the gas-phase abstraction WBr5 + SiH3 → WBr4 + SiH3Br by ωB97X-D3(BJ) -> net atomic charge of W in the first product by Hirshfeld partitioning 0.36 e, length of the newly formed Si–Br bond in the second product 2.21 angstrom, Mayer bond order between the newly bonded Si and Br atoms in the second product 1.13, Hirshfeld charge of the silicon atom in the second product 0.31 e